Simulation summary

MACE-MPA-0 (machine-learned potential) gives Ca_Ru× in monoclinic RuLa₂CaO₆ in No. 14 (40-atom cell, from the pure elements) a ΔEf of -3.54 eV.
PBEsol+DMFT gives tetragonal VZr₄N₄ in No. 87 a largest paramagnetic-state d-shell local moment at long times of 0.714 Bohr magnetons, a maximum short-time (τ = 0) d-shell moment of 1.955 Bohr magnetons and a mass enhancement m*/m of 1.488.
r2SCAN meta-GGA gives the (100) surface plane of tetragonal plutonium oxyfluoride (PuOF) in No. 129 (3.9 Å film) (remark: doubtful: it includes the strain energy of another functional's geometry) a surface energy of 0.78 J/m².
r2SCAN meta-GGA gives Ca_Mg in tetragonal MgNaSb in No. 129 (1 in 16) an a of 4.673 Å, a length of lattice vector c of 7.652 Å, a mean dopant-site bond length (CN = 12) of 3.351 Å and a lattice volume change on a per-atom basis of 1.582 %.
rev-vdW-DF2 gives V_S× (next to 3 Ta) in trigonal TaHfS₂Te₂ in No. 156 (24-atom cell) an average DOS within approximately ±0.4 eV of the Fermi level of 0.382 states/eV per atom.
r2SCAN meta-GGA gives a neutral Zr vacancy in ZrAuZn4 in P6/mmm (36-atom cell, from the pure elements) a ΔEf of 2.22 eV.
DFT (PBEsol) gives V_Zn× in hexagonal Zn₃Pt₂Sc in No. 191 (36-atom cell) an average DOS within approximately ±0.4 eV of the Fermi level of 0.475 states/eV per atom.
DFT (PBEsol) gives the (100) surface plane of orthorhombic Zn₃Pt in No. 59 (4.4 Å film) an average DOS within approximately ±0.2 eV of the Fermi level of 0.400 states/eV per atom.
MS1 predicts that orthorhombic Pd₁₃Mo₃ in No. 38 has an average DOS within approximately ±0.4 eV of the Fermi level of 0.885 states/eV per atom.
DFT (PBEsol) predicts that Cu_Hf× (14-fold site) in tetragonal Zn₃CuHf₄ in No. 123 (32-atom cell) has an average DOS within approximately ±0.4 eV of the Fermi level of 0.705 states/eV per atom.
BEEF-vdW gives Scᵢ× in monoclinic InSc₆S₄ in No. 11 (44-atom cell, from the pure elements) (remark: doubtful: it includes the strain energy of another functional's geometry) a ΔEf of 3.57 eV.
HSE06 hybrid DFT gives an atomically thin sheet of orthorhombic AlGeTe₃ in No. 36 (1 layer) a calculated energy band gap of 0.00 eV.
rVV10 gives Ti2MnSeS5 in Cm a volume per atom of 19.7 Å3/atom.
PET-OMAD-S (machine-learned potential) predicts that hexagonal AlTa₂Hf₂C₃ in No. 194 has a bulk modulus of 199 GPa.
v2-sregTM gives the (112̄0) surface plane of rhombohedral Y₅N in No. 166 (5.2 Å film) an electron work function of 3.05 eV.
HSE06 hybrid DFT gives the (100) surface of AuCu2Zn in I4/mmm (7.5 Å film) (remark: doubtful: the k-mesh, or the interpolation on it, may be too coarse) an average DOS within approximately ±0.2 eV of the Fermi level of 0.261 states/eV per atom.
r2SCAN meta-GGA gives N_O (next to 2 Ti) in trigonal Ti₂NbSr₃O₉ in No. 164 (1 in 27) an average DOS within approximately ±0.4 eV of the Fermi level of 0.173 states/eV per atom.
r2SCAN meta-GGA gives Al substituting for Si (next to 6 Mo, 3 Si and 1 Ti) in Ti2Mo4Si5 in C2/c (1 in 20) an average DOS within approximately ±0.4 eV of the Fermi level of 0.563 states/eV per atom.
DFT (PBEsol) gives cubic CuTa₄Te₄Se₄ in No. 216 an average DOS within approximately ±0.4 eV of the Fermi level of 0.653 states/eV per atom.
HSE12 predicts that V_N× (site 2 of 4) in tetragonal Ti₅ZrN₆ in No. 123 (48-atom cell) has an average DOS within approximately ±0.4 eV of the Fermi level of 0.319 states/eV per atom.
r2SCAN meta-GGA predicts that Sb_Al× in orthorhombic AlInBSb₃ in No. 44 (30-atom cell, from the pure elements) has a ΔEf of 2.15 eV.
r2SCAN meta-GGA predicts that fluorite-type magnesium fluoride in No. 225 has an orientationally averaged effective hole mass (harmonic average) of 1.921 mₑ.
r2SCAN meta-GGA predicts that Gd substituting for La in LaCoC in P42/mmc (1 in 8) (remark: doubtful: the cells may be in different spin or electronic states, so their differences needn't come from the stated change) has an energy of substitution of -0.64 eV.
DFT (PBEsol) predicts that the (001) surface plane of tetragonal NiPd₄Fe₄ in No. 139 (5.4 Å film) has a magnetic moment of 1.56 μB per atom.